First-principles data

According to r2SCAN, FeRh5Ga6 (Immm) has a formation energy of -0.60 eV/atom.

According to r2SCAN, SrS4O13 (C2/c) has a formation energy of -1.60 eV/atom.